{"formula": "trigonal ordered Sr0.5Ca0.5AuSn", "sg": "P-3m1", "case": "(11-20) surface plane, 4.8 Å thick", "xc": "HSE12s", "E_vac − EF [eV]": 3.43}
{"formula": "tetragonal MnFeGa", "sg": "I4mm", "case": "(110) surface plane, 3.7 Å thick", "xc": "HSE06 hybrid DFT", "remark": "doubtful: the result may owe much to the strain of another method's geometry", "E_vac − EF [eV]": 4.13}
{"formula": "orthorhombic MnCoB2", "sg": "Pmc21", "case": "(010) surface plane, 11.9 Å thick", "xc": "r2SCAN meta-GGA", "E_vac − EF [eV]": 4.11}
{"formula": "monoclinic CaY3Zr2N6", "sg": "C2/m", "case": "(100) surface plane, 7.1 Å thick", "xc": "r2SCAN+rVV10+SOC", "E_vac − EF [eV]": 2.25}
{"formula": "Pt2Cu", "sg": "P63/mmc", "case": "(0001) surface, 19.7 Å film", "xc": "r2SCAN meta-GGA", "E_vac − EF [eV]": 5.73}
{"formula": "Y3ZnGa3Ge2", "sg": "P-62m", "case": "(10-10) surface, 12.2 Å film", "xc": "DFT-LDA", "E_vac − EF [eV]": 3.26}
{"formula": "tetragonal HfVGe", "sg": "P4/nmm", "case": "(100) surface plane, 7.3 Å thick", "xc": "rev-vdW-DF2", "E_vac − EF [eV]": 4.28}
{"formula": "orthorhombic Hf2Co2Zn", "sg": "Immm", "case": "(010) surface plane, 10.3 Å thick", "xc": "GGA-PBEsol", "E_vac − EF [eV]": 4.25}
{"formula": "orthorhombic CoNiSi", "sg": "Pnma", "case": "(110) surface plane, 8.8 Å thick", "xc": "GGA-PBEsol", "E_vac − EF [eV]": 4.83}
{"formula": "orthorhombic Nb3WMo2", "sg": "Imma", "case": "(001) surface plane, 6.8 Å thick", "xc": "r2SCAN+SOC", "E_vac − EF [eV]": 4.67}
{"formula": "tetragonal Co3Ni2Si5", "sg": "P4/mmm", "case": "(110) surface plane, 3.9 Å thick", "xc": "HISS", "remark": "doubtful", "E_vac − EF [eV]": 5.23}
{"formula": "tetragonal Ti4MoCo3", "sg": "P4/mmm", "case": "(110) surface plane, 6.4 Å thick", "xc": "HSE06 hybrid DFT", "E_vac − EF [eV]": 4.38}